Computed values

RhBi4 in P4/nbm, (110) surface, 19.9 Å film; HSE; E_vac − EF 4.0 eV
Zr3RhCo2Ga3 in P-62m, (10-10) surface plane, 6.0 Å thick layer; GGA-PBEsol; E_vac − EF 3.7 eV